Simulation summary

Task: estimate the r2SCAN on a learned potential's paths result for Rh migration by the interstitial mechanism in Rh2Ge [Pnma] (path: the easiest).
Answer: E_mig 0.73 eV

Q: What does RPA+ on r2SCAN's orbitals give for Fe interstitial migration in polar orthorhombic hafnia (charge state 0, unpaired electrons: 2) (remark: this method missed its lab check)?
A: The E_m along [0 0 1] is 1.53 eV.

Task: estimate the DFT (r2SCAN) result for As migration by the interstitial mechanism in ZnTe (zinc-blende, charge -1) (remark: this method missed its lab check).
Answer: barrier to long-range migration in 3D 0.39 eV

Task: estimate the DFT (r2SCAN) result for the Sb–vacancy pair moving on the Si sublattice in 3C-silicon carbide [F4̄3m] (charge state +1, unpaired electrons: 2).
Answer: E_mig for 3D diffusion 5.91 eV and energy of the highest-lying transition state in which the impurity atom moves 4.97 eV

Q: What does HSE06 on a learned potential's paths give for Mg interstitial migration in karrooite (magnesium dititanate) (ion charge: 2, path: the easiest)?
A: The E_mig is 0.94 eV.

Task: estimate the RPA+ on r2SCAN's orbitals result for Sn migration by the interstitial mechanism in Ga2O3 (β-phase, charge +4) (remark: r2SCAN's barrier changed by +0.36 eV from the smaller supercell to the larger, so it may not be converged in the cell's size; In r2SCAN a form with the displaced host atom further from the guest, or the host further rearranged, lies up to 0.5 eV below the lowest compact form; this method missed its lab check).
Answer: E_m along [0 0 1] 1.12 eV

Q: What does DFT (r2SCAN) give for the Y–vacancy pair moving on the Sc sublattice in bixbyite scandia [Ia3̄] (charge state -3)?
A: The E_m along [1 1 1̄] is 2.66 eV, the energy of the highest-lying transition state in which the impurity atom moves is 2.58 eV and the upper limit on E_mig for 3D diffusion is 2.76 eV.

Task: estimate the DFT (r2SCAN) result for S interstitial migration in zinc-blende gallium arsenide (charge state 0).
Answer: barrier to long-range migration in 3D 0.79 eV

Task: estimate the RPA+ on r2SCAN's orbitals result for N interstitial migration in diamond-cubic germanium (charge state +1) (remark: The final single points moved r2SCAN's barrier by -0.13 eV, so it depends on the k-points, or on which electronic state a run finds; r2SCAN's gap at that k-point is only 0.19 eV in one structure, and the RPA is unsure at small gaps).
Answer: barrier to long-range migration in 3D 0.67 eV

Task: estimate the hybrid DFT (HSE06) result for Sn interstitial migration in ordered crystalline IGZO [P2/m] (charge state +2) (remark: r2SCAN's barrier changed by -0.48 eV from the smaller supercell to the larger, so it may not be converged in the cell's size; In r2SCAN a form with the displaced host atom further from the guest, or the host further rearranged, lies up to 0.3 eV below the lowest compact form).
Answer: E_m along [0 1 0] 1.53 eV

Q: What does DFT (r2SCAN) give for Hf interstitial migration in θ-aluminum oxide [C2/m] (charge state +4) (remark: The lowest form distorts the whole of the smaller supercell, so paths through it had only the larger one's lighter search; In r2SCAN a form with the displaced host atom further from the guest, or the host further rearranged, lies up to 0.3 eV below the lowest compact form)?
A: The E_m along [0 1 0] is 1.99 eV, the upper-bound estimate of the (1 0 0) in-plane migration energy barrier is 2.92 eV and the upper limit on E_mig for 3D diffusion is 3.18 eV.

Q: What does r2SCAN on a learned potential's paths give for Ir interstitial migration in NiAs-type IrSn [P6₃/mmc] (path: the easiest)?
A: The E_mig is 2.39 eV.